DFT results

Li2ZnCl4 (Pnma, no. 62) by r2SCAN -> VB1–VB2 splitting 0.00 eV
BiMnO4 (I4_1/amd, no. 141) by r2SCAN+U -> bulk modulus divided by modulus of rigidity 3.10, longitudinal sound velocity 5.07 km s⁻¹, shear wave velocity 2.41 km s⁻¹, vm 2.71 km s⁻¹, characteristic Debye temperature Θ 335 K, minimum lattice thermal conductivity 0.95 W/(m K)
Na2CuPd2O6 (C2/m, no. 12) by r2SCAN shifted to the HSE06 gap -> computed absorption threshold measured from the band-gap energy 0.13 eV, absorption threshold for vertical transitions at α = 10 μm⁻¹ 3.23 eV, α_dir(589 nm) 0.00 per μm, ideal solar cell efficiency for a 0.5 μm thick absorber with direct absorption only 8.4 %
Ti4AlCO2 (P6_3/mmc, no. 194) by r2SCAN -> volume per atom 11.5 A^3/atom
NbRuRhGa (F-43m) by r2SCAN -> ΔEf -0.54 eV atom⁻¹
Cs2TeI2Br4 (I4/mmm, no. 139) by r2SCAN+rVV10 -> electron DOS effective mass 0.94 m_0, effective conduction band density of states (300 K) 2.3e+19 cm^-3, CB1–CB2 separation 1.10 eV, hole effective mass 1.0 m_0, valence-band density-of-states effective mass 1.2 m_0, valence-band effective DOS at 300 K 3.2e+19 cm^-3
NiAu4Zn3 (P4/mmm, no. 123) by r2SCAN -> mean Ni Bader volume 10.9 Å³, mean Au Bader volume 19.2 Å³, mean Zn Bader volume 11.1 Å³
Rh3IrZn2 (P4/mmm, no. 123) by r2SCAN -> computed electronic band gap Eg with SOC included 0.00 eV
Ag2ScZr2S6 (P-31m, no. 162) by r2SCAN -> main component Vzz of the EFG tensor at Zr -1.08 ×10²¹ V/m², quadrupole asymmetry parameter for zirconium 0.00, unsigned quadrupole coupling constant (QCC) of Zr 4.59 MHz, max. NQR freq. (Zr) 1.38 MHz, main component Vzz of the EFG tensor at S -2.81 ×10²¹ V/m², quadrupole asymmetry parameter for sulfur 0.22
PtAlCrO6 (P4_2nm, no. 102) by r2SCAN -> (ρλ)_max (worst transport axis) 589 ×10⁻¹⁶ Ω m², current spin polarization 100 %
V(PO4)F (P-1, no. 2) by HSE06 -> computed direct band gap 2.47 eV
HfMo2 (P6_3/mmc, no. 194) by r2SCAN -> Hf 5d partial density of states at the Fermi level per eV per Hf atom 0.46, Mo 4d partial density of states at the Fermi level per eV per Mo atom 0.48
Hf3PdPt12 (P4/mmm, no. 123) by r2SCAN -> volume per atom 15.9 A^3/atom
ordered Cs0.5Li0.5NpSe2 (Cmcm, no. 63) by r2SCAN+rVV10 -> NN Li–Se separation 2.50 Å, NN Np–Se separation 2.92 Å, NN Cs–Se separation 3.52 Å
Ba2(BO3)Br (P-3m1, no. 164) by r2SCAN shifted to the HSE06 gap -> refractive index at 589 nm (E ⊥ c) 1.78, n (E ∥ c, λ = 589 nm) 1.75
SrMg11 (I4_1/amd, no. 141) by r2SCAN -> interband imaginary permittivity ε″ at 0.5 eV 137, interband imaginary permittivity ε″ at 0.75 eV 124, interband imaginary permittivity ε″ at 1 eV 85, interband imaginary permittivity ε″ at 1.25 eV 55, interband imaginary permittivity ε″ at 1.5 eV 32, interband imaginary permittivity ε″ at 2 eV 14
Ba3FeGe5O14 (C2, no. 5) by r2SCAN+U -> magnetization 0.14 T
C10H16MoN6 (P-1, no. 2) by r2SCAN+rVV10 -> effective electron mass in the a direction 0.73 m_0, electron effective mass me* at 16° from c 8.4 m_0, electron effective mass at 3° from the normal to the ac plane 19 m_0
CuAsS2 (Pna2_1, no. 33) by r2SCAN -> energy above the hull (EAH) 101 meV atom⁻¹, cohesive energy 3.34 eV atom⁻¹, mass density 3.97 g cm⁻³
B2 ZrPd (Pm-3m, no. 221) by r2SCAN -> NN Zr–Pd separation 2.89 Å
LiMo2O5(AsO4) (Pmmn, no. 59) by r2SCAN shifted to the HSE06 gap -> long-wavelength refractive index 1.94, electronic dielectric constant 3.74, RI at 589 nm 1.99, long-wavelength Δn 0.187, birefringence value (Δn) at λ = 589 nm 0.202, Abbe number 26
LiPdH2F8 (P-1, no. 2) by r2SCAN+rVV10 -> number of electrons in occupied 4d states per Pd atom 7.3, normalized first moment of the occupied Pd 4d projected density of states about the VBM -4.32 eV, number of electrons in occupied 1s states per H atom 0.3, normalized first moment of the occupied H 1s projected density of states about the VBM -5.82 eV, number of electrons in occupied 2p states per F atom 5.5, normalized first moment of the occupied F 2p projected density of states about the VBM -2.41 eV
Cs2K3CuAs2 (P63/mmc) by r2SCAN+rVV10 shifted to the HSE06 gap -> computed absorption threshold measured from the band-gap energy 0.61 eV, absorption threshold for vertical transitions at α = 10 μm⁻¹ 1.75 eV, α_dir(589 nm) 22 per μm, ideal solar cell efficiency for a 0.5 μm thick absorber with direct absorption only 17.8 %
KCo2Se3 (P2_1/m, no. 11) by r2SCAN -> electron effective mass me* at 2° from c 5.8 m_0, electron effective mass along [010] 7.5 m_0, effective mass of conduction electrons along a direction inclined 2° to the reciprocal lattice vector a* 28 m_0
Ba2Ag2F7 (C2/m, no. 12) by r2SCAN -> Curie-Weiss temperature θCW 343 K
C11H11N3O2 (Cc, no. 9) by r2SCAN+rVV10 -> hole effective mass along the b axis 11 m_0, hole mass parallel to the c-axis 15 m_0
Na2BaFeV2O8 (C2/m, no. 12) by r2SCAN+U -> rate of change of the band gap with pressure -50.8 meV/GPa, computed hydrostatic deformation potential of the gap (dE_g/dlnV) 4.01 eV, computed derivative of the smallest direct gap with respect to ln V 3.62 eV, fractional change in magnetic moment per fractional change in volume -0.05, bulk modulus under hydrostatic loading 78.9 GPa
SrRhInSn (R3m, no. 160) by r2SCAN -> interband imaginary permittivity ε″ at 0.5 eV 17, interband imaginary permittivity ε″ at 0.75 eV 28, interband imaginary permittivity ε″ at 1 eV 27, interband imaginary permittivity ε″ at 1.25 eV 15, interband imaginary permittivity ε″ at 1.5 eV 13, interband imaginary permittivity ε″ at 2 eV 11
RbTl2CaCl5 (Immm, no. 71) by r2SCAN+rVV10 -> number of electrons in occupied 4p states per Rb atom 6.0, normalized first moment of the occupied Rb 4p projected density of states about the VBM -9.62 eV, number of electrons in occupied 6s states per Tl atom 2.0, normalized first moment of the occupied Tl 6s projected density of states about the VBM -3.03 eV, number of electrons in occupied 6p states per Tl atom 0.7, number of electrons in occupied 3p states per Cl atom 5.6
RbHoO2 (R-3m, no. 166) by r2SCAN -> electron DOS effective mass 1.3 m_0, effective conduction band density of states (300 K) 3.7e+19 cm^-3, CB1–CB2 separation 2.57 eV, hole effective mass 2.1 m_0, valence-band density-of-states effective mass 6.7 m_0, valence-band effective DOS at 300 K 4.4e+20 cm^-3
Rb6GeCl8 (R-3, no. 148) by r2SCAN+rVV10 -> volume per atom 32.0 A^3/atom
Pt2IrTe6 (P-31m, no. 162) by r2SCAN+rVV10 -> elastic constant C11 170 GPa, elastic constant C12 55.7 GPa, elastic constant C13 31.1 GPa, elastic constant C33 59.4 GPa, elastic constant C44 33.1 GPa, elastic constant C15 15.8 GPa